Within HSE06 hybrid DFT, Hf migration by the vacancy mechanism in In2O3 (bixbyite, on In's site, paired with a vacancy of In, charge -2) (remark: r2SCAN's value in the smaller cell, where this and the later corrections are taken, differs from the larger cell's by 0.22 eV; this method missed its lab check) is found to have a migration barrier (in all three dimensions) of 3.09 eV.

Within r2SCAN meta-GGA, interstitial nitrogen (N_i) diffusion in GaSb (neutral charge state, unpaired electrons: 1) (remark: The search reached its limit of time before it had tried every likely hop, so a lower path is likelier than usual; The final single points moved r2SCAN's barrier by +0.23 eV, so it depends on the k-points, or on which electronic state a run finds) is found to have a migration barrier (in all three dimensions) of 0.68 eV.

Within HSE06 hybrid DFT, interstitial silicon (Si_i) diffusion in zinc blende SZn (4+ charge state) (remark: In r2SCAN a form with the displaced host atom further from the guest, or the host further rearranged, lies up to 0.5 eV below the lowest compact form) is found to have a migration barrier (in all three dimensions) of 2.34 eV.

Within HSE06 hybrid DFT, Zr migration by the vacancy mechanism in Sc2O3 [Ia-3] (bixbyite, on Sc's site, paired with a vacancy of Sc, charge -2) is found to have a migration barrier (in all three dimensions) of 3.09 eV and a top of the highest hop in which the guest moves of 3.09 eV.

Na migration by the interstitial mechanism in HfZrO4 (ordered ferroelectric, charge +1) was studied in r2SCAN meta-GGA (remark: this method missed its lab check), where its migration barrier (along [1 0 0]) equals 2.11 eV.

Within RPA+ on r2SCAN's orbitals, interstitial calcium (Ca_i) diffusion in 4H-CSi (2+ charge state) (remark: this method missed its lab check) is found to have a migration barrier (within the (0 0 1) plane) of 2.86 eV.

Within HSE06 hybrid DFT, P migration by the interstitial mechanism in MgO (rock-salt, charge -1) (remark: this method missed its lab check) is found to have a migration barrier (in all three dimensions) of 1.22 eV.

Within r2SCAN+U on a learned potential's paths, barium vacancy hopping in triclinic BaMoO8P2 [P-1] (ion charge: 2, path: the easiest) is found to have a migration barrier of 1.72 eV.

Interstitial platinum (Pt_i) diffusion in ordered zinc blende In0.5Ga0.5As (neutral charge state) was studied in RPA+ on HSE06's orbitals (remark: The program warned of gap_may_close), where its migration barrier (in all three dimensions) equals 0.66 eV.

Within r2SCAN meta-GGA, interstitial cobalt (Co_i) diffusion in bulk 2H-S2W (1+ charge state, unpaired electrons: 2) (remark: this method missed its lab check) is found to have a migration barrier (within the (0 0 1) plane) of 0.54 eV.

Chromium vacancy hopping in orthorhombic CrPZr [Pnma] (path: the easiest) was studied in r2SCAN on a learned potential's paths, where its migration barrier equals 1.86 eV.

N migration by the interstitial mechanism in GaP [F-43m] (zinc-blende, charge 0, unpaired electrons: 1) was studied in r2SCAN meta-GGA, where its migration barrier (in all three dimensions) equals 1.42 eV.

Within RPA+ on HSE06's orbitals, interstitial zinc (Zn_i) diffusion in hexagonal La2O3 (2+ charge state) (remark: The lowest form's or the saddle's largest moves, in the smaller cell and then in HSE06, add up to over 0.8 Å, so HSE06's value is less sure; this method missed its lab check) is found to have a migration barrier (within the (0 0 1) plane) of 0.34 eV.

Within HSE06 hybrid DFT, interstitial argon (Ar_i) diffusion in corundum Al2O3 (neutral charge state) (remark: The lowest form's or the saddle's largest moves, in the smaller cell and then in HSE06, add up to over 0.8 Å, so HSE06's value is less sure) is found to have a migration barrier (within the (0 0 1) plane) of 1.18 eV.

Within RPA+ on HSE06's orbitals, interstitial titanium (Ti_i) diffusion in zinc blende AsB (neutral charge state, unpaired electrons: 2) (remark: HSE06's own value at that k-point differs by 0.38 eV from that with the cell's usual sampling, so the defect's levels disperse or its state differs; this method missed its lab check) is found to have a migration barrier (in all three dimensions) of 3.01 eV.

Y migration by the vacancy mechanism in GaAs (zinc-blende, on Ga's site, paired with a vacancy of Ga, charge -3) was studied in RPA+ on r2SCAN's orbitals (remark: this method missed its lab check), where its migration barrier (in all three dimensions) equals 2.33 eV.